Calculated properties

With PBEsol, we obtain for Pd4InGaAl4 (C2/m, monoclinic) (-1% [001] uniaxial strain) a lowest optical phonon at the zone centre (negative if imaginary) of 57.69 cm⁻¹. With LDA, we obtain for Sc$_{2}$S$_{2}$Se (Immm, #71) a lowest optical phonon at the zone centre (negative if imaginary) of 70.35 cm⁻¹.